Simulation summary

compound & symmetry & system & experiment & functional & remark & result \\
\hline
Sn2Hf4SiGeO16 & P-4m2 & - & - & r2SCAN & - & atomic volume 12.1 A^3/atom \\
TiHfO4 & P21212 & (010) facet, film thickness 5.1 Å & - & r2SCAN & - & E_vac − E_VBM 7.01 eV \\
ZrMoS4 & P-6m2 & Bi substituting for Mo, 1 in 4 & - & SevenNet-l3i5 (machine-learned potential) & doubtful: it includes the strain energy of another functional's geometry & substitution energy 3.16 eV \\
Si7C & P-43m & - & - & PBEsol & - & atomic volume 17.2 A^3/atom \\
Ti8C5 & R-3m & neutral hydrogen interstitial defect (H_i), 26-atom simulation cell & - & PBE & - & density of states N(E) averaged over approximately E_F ± 0.4 eV 0.480 states/eV per atom \\
Ti2TaWN2 & P4mm & (110) surface, 6.5 Å film & - & PBEsol & - & average nearest-neighbor distance 2.037 angstrom; separation of the film's two opposite outermost atomic planes 4.645 angstrom; minimum interatomic distance 1.952 angstrom \\
α-Si3N4 & P31c & C substituting for N (site 4 of 4), 1 in 16 & - & PBE & - & largest local spin magnetic moment μ_spin 0.543 Bohr magnetons \\
In6Ga4Al2As9N3 & P3m1 & - & - & PBEsol & - & density of states N(E) averaged over approximately E_F ± 0.4 eV 0.105 states/eV per atom \\
ScTaO4 & I-4m2 & F substituting for O (next to 1 Sc and 2 Ta), 25% F & - & LDA & doubtful & cell spin magnetic moment 0.118 Bohr magnetons; largest local spin magnetic moment μ_spin 0.036 Bohr magnetons \\
BiInNi2 & Pmn21 & - & - & SevenNet-l3i5 (machine-learned potential) & - & atomic volume 17.7 A^3/atom \\
GeSiCSn & R3m & P substituting for C, 1 in 7 & - & PBE & - & substitution energy -0.99 eV \\
TiTa2Ge2Si4 & C222 & - & - & optB88-vdW & - & calculated E_g 0.00 eV \\
InSb & - & (10-10) slab, roughly 12 angstroms thick & - & PBEsol & - & electron affinity (EA) 4.00 eV \\
CuTa & R-3m & neutral antisite copper on the tantalum sublattice (Cu_Ta), 32-site supercell, μ_Cu at the Cu-rich limit & - & PBEsol & doubtful: it includes the strain energy of another functional's geometry & E_f 0.72 eV \\
rhombohedral Sb2Se3 & - & freestanding sheet, 3-layer slab & - & PBE+D4 & - & cleavage energy 0.40 J/m² \\
B2NP & R3m & (11-20) facet, film thickness 7.3 Å & - & PBE & - & calculated direct band gap 0.863 eV \\
VTiGe4 & F222 & - & - & PBEsol & - & density of states N(E) averaged over approximately E_F ± 0.4 eV 0.476 states/eV per atom \\
SnSiO4 & P2 & - & - & PBE & - & atomic volume 16.5 A^3/atom \\
CuO & P42/mmc & (101) facet, film thickness 10.1 Å & - & PBE & - & density of states N(E) averaged over approximately E_F ± 0.2 eV 0.589 states/eV per atom \\
1T-HfSe2 & P-3m1 & freestanding sheet, 5-layer slab & - & LDA & - & electron affinity (EA) 5.38 eV \\
AlInCdO4 & Imma & - & - & revPBE+D3(BJ) & - & conduction-band effective mass 0.22 m_e \\
zinc-blende ZnSe & F-43m & - & band gap = 2.58 eV (298 K, direct) & HSE06 & - & calculated E_g 2.50 eV \\
Zn5S3Se2 & C2 & (100) facet, film thickness 8.6 Å & - & PET-OMat-S (machine-learned potential) & - & specific surface energy 0.72 J/m² \\
tetragonal GeO2 & - & (101) facet, film thickness 9.7 Å & - & r2SCAN & - & E_vac − E_VBM 7.76 eV \\